{"compound": "alpha-MoNiO4", "system": "substitutional As on the Ni site (site 2 of 2), 1-in-4 replacement", "method": "DFT-HSE06", "calculated widest band gap in the vicinity of the Fermi level [eV]": 1.635, "calculated energy separation between the highest filled and lowest empty states [eV]": 0.000, "net spin magnetization integrated over the cell [μB]": 5, "maximum spin magnetic moment on a single atom [μB]": 1.726, "experiment": "undoped MoNiO4 (C2/m): band gap 2.0 eV"}
{"compound": "Nb2SrKO6F", "space_group": "Immm", "system": "neutral Nb vacancy, 44-atom supercell", "method": "DFT-HSE06", "calculated widest band gap in the vicinity of the Fermi level [eV]": 2.397, "calculated energy separation between the highest filled and lowest empty states [eV]": 2.397, "net spin magnetization integrated over the cell [μB]": 1, "maximum spin magnetic moment on a single atom [μB]": 0.302}
{"compound": "AuKCl4", "space_group": "P2_1/c", "method": "DFT-PBEsol", "calculated widest band gap in the vicinity of the Fermi level [eV]": 2.375, "calculated energy separation between the highest filled and lowest empty states [eV]": 1.384}
{"compound": "CaPbHf2O6", "space_group": "Imm2", "system": "neutral O vacancy (site 1 of 3), 40-atom cell", "method": "DD-RSH-CAM", "calculated widest band gap in the vicinity of the Fermi level [eV]": 2.418, "calculated energy separation between the highest filled and lowest empty states [eV]": 2.388}
{"compound": "BiMg2Li2As", "space_group": "P-4m2", "method": "WC", "calculated widest band gap in the vicinity of the Fermi level [eV]": 0.496, "calculated energy separation between the highest filled and lowest empty states [eV]": 0.496}
{"compound": "La2SiO5", "space_group": "P2_1/c", "system": "substitutional Hf on the La site (7-fold site), 1-in-8 replacement", "method": "r²SCAN0", "calculated widest band gap in the vicinity of the Fermi level [eV]": 5.088, "calculated energy separation between the highest filled and lowest empty states [eV]": 2.084, "net spin magnetization integrated over the cell [μB]": 1, "experiment": "La2SiO5 (P21/c): optical gap 4.94 eV (undoped, indirect-allowed Tauc plot, diffuse reflectance)"}
{"compound": "SnKFBr2", "space_group": "P2_1/m", "system": "neutral Br vacancy (5-fold site), 30-atom supercell", "method": "HSE06+D3(BJ)", "calculated widest band gap in the vicinity of the Fermi level [eV]": 1.711, "calculated energy separation between the highest filled and lowest empty states [eV]": 1.165, "net spin magnetization integrated over the cell [μB]": 1, "maximum spin magnetic moment on a single atom [μB]": 0.087}
{"compound": "InYNa2I6", "space_group": "R3", "system": "neutral In-on-Na antisite (site 1 of 2), 30-atom supercell", "method": "DFT-HSE06", "calculated widest band gap in the vicinity of the Fermi level [eV]": 2.893, "calculated energy separation between the highest filled and lowest empty states [eV]": 2.893}